DFT results

At the r2SCAN meta-GGA level, orthorhombic BaSrAuGe3 in Fmmm, orthorhombic shows a magnitude of the Sr quadrupole coupling constant of 6.98 MHz and a highest Sr NQR frequency of 1.16 MHz.